Computed values

r²SCAN+rVV10 gives C2H7CuNO6P2 (P2_1/c) a magnitude of the Cu quadrupole coupling constant of 82.4 MHz and a highest zero-field quadrupole resonance frequency of the Cu nuclei of 41.3 MHz.

r²SCAN+rVV10 gives TaSeS (R3m) a DOS at E_F with SOC of 0.56 per eV per atom.